First-principles data

## hydroxylated α-cristobalite SiO2(101) (single silanols, 4.9 OH/nm²), band of the symmetric N-H stretch of NH2 bonded to Hf and N (one mode per cell) at the reacting site after the step O-HfCl3* + N2H4 → O-HfCl2(NHNH2)* + HCl (earlier: HfCl4 binds at O-H and loses Cl as HCl), supercell cross-section 1.6 nm²
rev-vdW-DF2 results
remark: not checked against measurements; the product may have lower forms
integrated IR absorption intensity per cell, polarised along the surface normal: 0.3 km/mol

## clean Si(111)-2×2 with adatoms, band of the scissor of SiH2 bonded to Cl and Si (one mode per cell) at the reacting site after the step SiH2Cl2(g) → SiH2Cl* + Cl* (at an adatom and the nearest rest atom (bare Si and bare Si)), 1.5 nm² cell
rev-vdW-DF2 results
remark: not checked against measurements; the product may have lower forms
integrated IR absorption intensity per cell, polarised along the surface normal: 14 km/mol